## Sr2(CN2)Cl2 (C2/m), Co on Sr's site
r2SCAN with HSE06 band edges results
remark: further charges may be stable
triple acceptor level (-2/-3) above Ev: 5.34 eV
triple acceptor level (-2/-3) below Ec: 0.12 eV

## triclinic KCuPd2F8 (P-1, no. 2)
r2SCAN shifted to the HSE06 gap results
n at 589 nm: 1.79
direct absorption coefficient at 589 nm: 14 per μm

## monoclinic Hf3O3N2 (Cm, no. 8), O on the N site, 2a position (0.16, 0, 0.51), optimal growth conditions for forming this defect
r2SCAN with HSE06 band edges results
remark: further charges may be stable
formation energy E_f of the defect with charge +1 for a Fermi level at the top of the valence band: -2.56 eV

## triclinic CaS2O7 (calcium pyrosulfate) (P-1, no. 2), electrons in the conduction band
HSE06 with spin–orbit coupling results
Seebeck coefficient α for a doping density of 1e+21/cm³ at 600 K: -36 uV/K

## LaCu3Fe4O12 (Im-3), at 300 K
r2SCAN+U results
ω at 50% κph accumulation (100 nm grains): 98 cm⁻¹
ω at 90% κph accumulation (100 nm grains): 234 cm⁻¹

## CsRbBiF6 (P-31c)
r²SCAN results
electron effective mass mn* (density of states): 10 mₑ
effective DOS Nc (T = 300 K): 8.4e+20 cm⁻³
energy distance to the next-lowest conduction band with the same spin orientation: 0.00 eV
effective hole mass for density of states calculations: 21 mₑ
valence band effective density of states Nv at room temperature: 2.4e+21 cm⁻³

## Au(111) on BaO-ended BaTiO3(001)
r2SCAN+rVV10 results
film–substrate separation: 3.30 Å

## rhombohedral Hf2V3Ir (R-3m, no. 166)
r²SCAN results
EFG tensor eigenvalue Vzz for Ir: -4.64 ×10²¹ V/m²
EFG asymmetry (Ir): 0.00
magnitude of the Ir quadrupole coupling constant: 91.5 MHz
highest-frequency Ir NQR line: 45.7 MHz

## CaSc2O4 (Cmcm), Fe on Sc's site
r2SCAN with HSE06 band edges results
double donor level (+2/+1) above Ev: 0.96 eV

## orthorhombic BiCuZrS4 (Imma, no. 74)
GW (G0W0@r2SCAN) results
computed electronic band gap: 0.97 eV

## tetragonal IrCu4Zn5 (P4/mmm, no. 123)
r²SCAN results
EFG tensor eigenvalue Vzz for Ir: 8.75 ×10²¹ V/m²
EFG asymmetry (Ir): 0.00
magnitude of the Ir quadrupole coupling constant: 173 MHz
highest-frequency Ir NQR line: 86.3 MHz

## orthorhombic Ba3Pd (Imm2, no. 44)
r2SCAN+rVV10 results
Fermi-level density of states: 0.57 per eV per atom
γ_band: 5.36 mJ/(mol K²)

## trigonal SnS2(0001) grown on rhombohedral Ge4As2Te7(0001)
r2SCAN+rVV10 with HSE06 band edges results
conduction band offset (SnS2 relative to Ge4As2Te7): -0.07 eV

## tetragonal AgIn5Se8 (P-42m, no. 111), In self-interstitial, growth conditions giving the lowest defect formation energy
r2SCAN+rVV10 with HSE06 band edges results
remark: further charges may be stable
formation energy E_f of the defect with charge +3 for a Fermi level at the top of the valence band: -1.84 eV
formation energy E_f of the defect with charge +2 for a Fermi level at the top of the valence band: -0.80 eV
formation energy E_f of the defect with charge +1 for a Fermi level at the top of the valence band: 0.32 eV
formation energy E_f of the defect with charge 0 for a Fermi level at the top of the valence band: 1.49 eV

## CaGeO3 wollastonite (P-1), neutral Ge vacancy, site 2i at 0.45 0.77 0.09, Ge-rich
r²SCAN results
energy of formation: 8.61 eV

## tetragonal Y2FePdC (P4/mmm, no. 123)
r2SCAN with spin–orbit coupling results
magnetic anisotropy energy density: -0.21 MJ/m³
magnetic anisotropy ΔE: -0.12 meV per magnetic atom

## Mg6MnN5 (P63/mcm)
r2SCAN with spin–orbit coupling results
local orbital moment on Mn for spin quantisation along the c axis: -0.001 μ_B
Mn orbital magnetic moment (spin quantization axis along a): 0.002 μ_B

## monoclinic La2IrAgGa (P21/m, no. 11), Mössbauer signal from 193Ir nuclei
r²SCAN results
Ir Mössbauer ΔEQ: 5.00 mm/s
EFG tensor eigenvalue Vzz for Ir: 29.4 ×10²¹ V/m²
EFG asymmetry (Ir): 0.81

## Ti3NbCo (C2/m)
r²SCAN results
mean spins by Hirshfeld partitioning (Co): 1.21 μB

## tetragonal YAuO (P4/nmm, no. 129), Mössbauer signal from 197Au nuclei
r²SCAN results
Au Mössbauer ΔEQ: 1.63 mm/s
EFG tensor eigenvalue Vzz for Au: 15.3 ×10²¹ V/m²
EFG asymmetry (Au): 0.00

## Mn2VAl (P4/mmm)
r2SCAN with spin–orbit coupling results
magnetic anisotropy energy density: -0.031 MJ/m³
magnetic anisotropy ΔE: -0.0036 meV per magnetic atom

## rhombohedral FeCo7 (R-3m, no. 166)
r2SCAN with spin–orbit coupling results
local orbital moment on Fe for spin quantisation along the c axis: 0.050 μ_B
Fe orbital magnetic moment (spin quantization axis along a): 0.050 μ_B

## tetragonal KNaLaNbO5 (P4/nmm, no. 129), K-site Ba
r2SCAN with HSE06 band edges results
remark: further charges may be stable
donor level (+1/0) below Ec: 0.80 eV

## monoclinic Tl3TmBi2Se6 (C2/m, no. 12)
r2SCAN+rVV10 results
remark: 4f levels left out
computed band gap with SOC: 0.53 eV
computed minimum direct band gap with spin-orbit coupling: 0.93 eV